Computed values

When Sr2SnO4 (space group I4/mmm, No. 139) (on the lattice of Sr2TiO4) is calculated with GGA-PBEsol (remark: without LO-TO splitting), the highest phonon wavenumber at q = 0 (without LO–TO splitting) is 902 1/cm.
We ran revPBE+D3(BJ) on a two-dimensional structure of GeS2 and found that its hole eff. mass (directional harmonic avg.) is 0.708 mₑ.